DFT results

At the r2SCAN level, TmPd2In [No. 225] shows a calculated density of 11.05 g/cm^3, an energy relative to competing phases of -35 meV atom⁻¹ and a total DOS at the Fermi energy of 0.44 per eV per atom.
At the r2SCAN level, TaIr7 [No. 123] shows a calculated density of 21.81 g/cm^3, an energy relative to competing phases of 22 meV atom⁻¹, a cohesive energy of the solid of 7.58 eV per atom and a total DOS at the Fermi energy of 0.68 per eV per atom.
At the r²SCAN+rVV10 level, Tl4HgSeS2 [No. 12] shows a calculated density of 8.17 g/cm^3, an energy relative to competing phases of 41 meV atom⁻¹ and a cohesive energy of the solid of 2.72 eV per atom.
At the r2SCAN level, ThSnF6 [No. 143] shows a calculated density of 5.63 g/cm^3, an energy relative to competing phases of 47 meV atom⁻¹ and a cohesive energy of the solid of 5.44 eV per atom.
At the PBE level, CuAlF6 [R32] shows a calculated density of 3.57 g/cm^3, an energy relative to competing phases of 35 meV atom⁻¹, a cohesive energy of the solid of 4.13 eV per atom and a total DOS at the Fermi energy of 0.09 per eV per atom.
At the r2SCAN level, Ca3MnFe2O8 [No. 31] shows a calculated density of 4.25 g/cm^3, an energy relative to competing phases of -6 meV atom⁻¹ and a cohesive energy of the solid of 5.47 eV per atom.
According to r²SCAN+U, NaLiCrO3 [No. 9] has a calculated density of 3.17 g/cm^3.
At the PBE level, SmPt2B [No. 180] shows a calculated density of 13.45 g/cm^3, an energy relative to competing phases of -63 meV atom⁻¹ and a total DOS at the Fermi energy of 0.25 per eV per atom.
At the r²SCAN+rVV10 level, KMn4P3 [No. 123] shows a calculated density of 3.77 g/cm^3, an energy relative to competing phases of 9 meV atom⁻¹ and a cohesive energy of the solid of 3.81 eV per atom.
At the r²SCAN+U level, Li2MnFeO4 [No. 2] shows a calculated density of 4.37 g/cm^3 and an energy relative to competing phases of 19 meV atom⁻¹.
At the PBE level, Ta4RhB4 [No. 12] shows a calculated density of 13.71 g/cm^3, an energy relative to competing phases of 37 meV atom⁻¹, a cohesive energy of the solid of 7.77 eV per atom and a total DOS at the Fermi energy of 0.30 per eV per atom.
According to r2SCAN, BaCo4O8 [No. 12] has a calculated density of 6.53 g/cm^3, an energy relative to competing phases of 28 meV atom⁻¹ and a cohesive energy of the solid of 4.92 eV per atom.
At the r²SCAN+rVV10 level, Na5AuAs2 [No. 166] shows a calculated density of 4.19 g/cm^3 and a cohesive energy of the solid of 2.50 eV per atom.
According to r²SCAN+U, K2V4O9 [P-1] has a calculated density of 2.92 g/cm^3 and an energy relative to competing phases of 15 meV atom⁻¹.
According to r2SCAN, Cs3As [No. 225] has a calculated density of 4.54 g/cm^3 and a cohesive energy of the solid of 1.62 eV per atom.
At the r2SCAN level, Tl2GeTeO6 [R3] shows a calculated density of 6.67 g/cm^3 and a cohesive energy of the solid of 4.03 eV per atom.
At the PBE level, Ba2Mn3CuSb4 [I-42d] shows a calculated density of 6.19 g/cm^3, an energy relative to competing phases of 60 meV atom⁻¹, a cohesive energy of the solid of 3.37 eV per atom and a total DOS at the Fermi energy of 0.37 per eV per atom.
At the r²SCAN+rVV10 level, NaRu4P4 [No. 123] shows a calculated density of 6.26 g/cm^3, an energy relative to competing phases of 64 meV atom⁻¹, a cohesive energy of the solid of 5.28 eV per atom and a total DOS at the Fermi energy of 0.45 per eV per atom.
According to r2SCAN, La3Pd3Bi4 [No. 220] has a calculated density of 9.78 g/cm^3, an energy relative to competing phases of 32 meV atom⁻¹, a cohesive energy of the solid of 4.28 eV per atom and a total DOS at the Fermi energy of 0.72 per eV per atom.
At the HSEsol level, BaHfTe3 [No. 194] shows a calculated density of 6.89 g/cm^3 and an energy relative to competing phases of 87 meV atom⁻¹.
At the r2SCAN level, ScOs3B4 [Cmcm] shows a calculated density of 12.82 g/cm^3, a cohesive energy of the solid of 7.14 eV per atom and a total DOS at the Fermi energy of 0.20 per eV per atom.
According to PBE, NbFeP [No. 62] has a calculated density of 7.78 g/cm^3, an energy relative to competing phases of -129 meV atom⁻¹, a cohesive energy of the solid of 6.04 eV per atom and a total DOS at the Fermi energy of 0.29 per eV per atom.
According to PBE, Li3Te [No. 225] has a calculated density of 3.08 g/cm^3, an energy relative to competing phases of 244 meV atom⁻¹, a cohesive energy of the solid of 2.35 eV per atom and a total DOS at the Fermi energy of 0.71 per eV per atom.
At the r²SCAN+U level, Ba3LaCrTc3O12 [No. 25] shows a calculated density of 7.05 g/cm^3 and an energy relative to competing phases of 29 meV atom⁻¹.